Compound & Space group & Functional & V/N [Å³/atom] \\
\hline
orthorhombic V$_{5}$Ni & Cmmm & HSE06 hybrid DFT & 12.5 \\
RbCa3ZnPAs2 & Pmm2 & r2SCANh & 31.1 \\